[LAK] Al₃As₂P (P3m1), neutral P vacancy, +1.2% biaxial strain in the (0001) plane (cubic {111}), 24-atom supercell (remark: doubtful: the moment doesn't fit the electron count, so bands are partly filled on this k-mesh): total spin moment m_s of the cell = 0.778 μ_B, highest spin magnetic moment among all atomic sites = 0.062 μ_B
[PBEsol] ordered W₀.₅Mo₀.₅S₁.₇₅Te₀.₂₅ (P3m1), As on the S site (site 5 of 7), 1 out of 21 (remark: doubtful): total spin moment m_s of the cell = 0.239 μ_B, highest spin magnetic moment among all atomic sites = 0.053 μ_B